[r2SCAN] triclinic CrNb3Se6 (P1): elastic constant (C45) = 1.7 GPa, elastic constant (C46) = 0.8 GPa, elastic constant (C56) = -4.0 GPa
[r²SCAN+U] NiGeIrO6 (P-31c): elastic constant (C11) = 351 GPa, elastic constant (C12) = 146 GPa, elastic constant (C13) = 90.6 GPa, elastic constant (C33) = 186 GPa, elastic constant (C44) = 73.5 GPa, elastic constant (C15) = -11.3 GPa